DFT results

With revTPSS, we obtain for CdMg3Se3Te in R3m, No. 160 an E_f of -1.0 eV/atom.
Calculations on FrInO2 in I-42d, No. 122 with PBEsol yield a volume of 21 Å^3/atom.
With r2SCAN, we obtain for ZnCdSn2P3As in P1, No. 1 a volume of 25 Å^3/atom.
With r2SCAN, we obtain for Na3Ba2CaP2Bi in Amm2, No. 38 a hole effective mass mh* harmonically averaged over directions of 0.371 m_e.
Calculations on MgPbSn2Te4 in P2/m, No. 10 with PET-MAD-S 1.6 (machine-learned potential) yield a bulk modulus B of 41 GPa.
Calculations on MgGa in Pm-3m, No. 221 with HISS yield a near-Fermi-level density of states (DOS, window half-width ≈ 0.2 eV) of 0.310 states/eV per atom and a mean Fermi speed of 16.15 10⁵ m/s.
Calculations on Cs2Li4Br3Cl3 in I222 with r2SCAN yield an average electron effective mass of 0.40 m_e.
With PBEsol, we obtain for Al4SiGe3O14 in R-3m, No. 166 a calculated lowest direct bandgap of 2.664 eV.
With HSE06, we obtain for Si4C3Ge in I-42m, No. 121 (pressure: 7.5 GPa) a volume of 12 Å^3/atom.
Calculations on Ca4Mg in I4/m, No. 87 with PBEsol yield a near-Fermi-level density of states (DOS, window half-width ≈ 0.2 eV) of 1.202 states/eV per atom, a Hill-averaged shear modulus GH of 7.52 GPa, a VRH Young's modulus of 20.10 GPa, a stiffness matrix element C11 of 31.29 GPa, a stiffness matrix element C12 of 12.87 GPa and a stiffness matrix element C13 of 16.30 GPa.
Calculations on Ti7Ge in Pm-3, No. 200 with HSE06 (remark: doubtful: it includes the strain energy of another functional's geometry) yield an E_f of -0.1 eV/atom.
Calculations on Sc3S4 in I4/mmm (+0.8% biaxial strain in the (100) plane) with PBEsol yield a volume of 19 Å^3/atom.
With AM05, we obtain for Cd2ZnTe3 in P3m1, No. 156 ((0001)-plane biaxial strain: +0.5%) a calculated lowest direct bandgap of 0.694 eV.
With PBEsol, we obtain for MgHg5SSe5 in Cm a volume of 26 Å^3/atom.
With HSE06, we obtain for CaMg2Sb2 in P-3m1 a calculated band gap of 1.3 eV.
With r2SCAN, we obtain for La2SH4 in R-3m, No. 166 a low-frequency dielectric constant of 14.
With PBEsol, we obtain for delta-TaNO (remark: doubtful: two programs disagree under PBEsol) a lattice thermal conductivity parallel to c (300 K) of 6.149 W/(m K).
With AM05, we obtain for WPd3 in I4/mmm a near-Fermi-level density of states (DOS, window half-width ≈ 0.2 eV) of 0.649 states/eV per atom and a mean Fermi speed of 3.920 10⁵ m/s.
Calculations on ordered Cd0.2Zn0.8Te in Imm2, No. 44 with SG4 yield an E_f of -0.3 eV/atom.
Calculations on LuScCu2O2Se2 in P4mm, No. 99 with r2SCAN yield an average electron effective mass of 1.63 m_e.
With PET-OMAD-S (machine-learned potential), we obtain for SrLaAu2P2 in P-3m1, No. 164 (ε_[11-20] = -1.2%, uniaxial) (remark: without LO-TO splitting) a maximum zone-center phonon frequency (no LO-TO splitting) of 266 cm-1.
With HSE06+D3(BJ), we obtain for LaIBr2 in Cmc21, No. 36 (ε_[100] = +1%, uniaxial) a calculated band gap of 3.5 eV.
Calculations on W8Al3B in P422, No. 89 with PBEsol yield a longitudinal wave velocity of the polycrystalline aggregate of 5.284 km s⁻¹, an isotropic aggregate VS of 2.822 km s⁻¹ and a Debye temperature from elastic constants of 386.2 K.
Calculations on CsCl-type TiCo ((110)-plane biaxial strain: +1%) with r2SCAN yield a volumetric mass density of 6.569 g/cm3, an average nearest-neighbour interatomic distance of 2.584 angstrom, a shortest Ti nearest-neighbour distance of 2.584 angstrom, a maximum first-shell Ti–neighbour separation r_max of 2.613 angstrom and an out-of-plane strain normal to (110) of -0.695 %.